DFT results

Q: What does rev-vdW-DF2 give for PbBr₂ [Pnma, orthorhombic] ([100] axis strained by +2%, remaining dimensions unchanged)?
A: The energy relative to the unstrained cell is 0.955 meV/atom and the uniaxial stress, positive in tension is 0.478 GPa.

Task: estimate the DFT-r2SCAN result for a sheet of ScTeCl (+2.4% uniaxial strain in its plane, at right angles to a shortest lattice vector).
Answer: energy relative to the unstrained cell 0.507 meV/atom and uniaxial stress, positive in tension 0.149 N/m